Computed values

BaTi4O6 (space group P4/mmm, no. 123), neutral vacancy on the Ti sublattice (5-fold site), cell size N_atoms = 33 / HSEsol / electronic DOS in a window of about ±0.4 eV centered on the Fermi energy 0.226 states/eV per atom
Ti5CrRh4 (space group P4/mmm), (101) surface, 11.7 Å film / r²SCAN (remark: doubtful) / electronic DOS in a window of about ±0.2 eV centered on the Fermi energy 0.619 states/eV per atom / DOS spin polarization near E_F 12.03 % / maximum spin magnetic moment on a single atom 3.364 Bohr magnetons
FeCoNi (space group P4/mmm), (110) surface, 3.5 Å film / optPBE-vdW (remark: doubtful: it includes the strain energy of another functional's geometry) / surface energy γ 2.38 J/m2
Sr2CeO4 (010) (space group Pbam, no. 55), 5.1 Å thin film / HISS+SOC / IP 5.51 eV
ZnGa2SSe3 (space group P1, no. 1), Li dopant on a Zn site, substituted fraction x = 1/5 / PET-OMat-S (machine-learned potential) / ΔE_sub -0.21 eV
Ba2SrIn (space group I-4), (110) surface, 10.0 Å film / r²SCAN / electronic DOS in a window of about ±0.2 eV centered on the Fermi energy 1.205 states/eV per atom
ZrTi2GeO8 (space group Cmm2, no. 35) / r2SCAN+rVV10 / theoretical E_gap 2.08 eV
Ti3Ir2NiIn2Al (space group Amm2), (010) surface, 19.0 Å film / r2SCAN+rVV10 / E_vac − E_F 4.47 eV
La2Ag4ZnAl3 (space group C222, no. 21), neutral vacancy on the Al sublattice (5-fold site), 30-atom simulation cell, with respect to the elemental phases / vdW-DF2 (remark: doubtful: it includes the strain energy of another functional's geometry) / formation enthalpy 0.04 eV
TaNi2Al5 (space group I4/mmm), (100) surface, 7.9 Å film / HSE / E_vac − E_F 4.41 eV
BeCu2SnTe4 (space group I-4, no. 82), Zn dopant on a Cu site (site 1 of 2), substituted fraction x = 1/8 / r²SCAN / theoretical widest DOS gap near the Fermi level E_F 0.301 eV / theoretical electronic gap between occupied and empty levels 0.000 eV
VCo4Ga3 (100) (space group I4/mmm, no. 139), 6.0 Å thin film / GGA-PBEsol / ⟨d_NN⟩ 2.392 angstrom / slab thickness between the outermost nuclei 4.511 angstrom / minimum interatomic distance 2.345 angstrom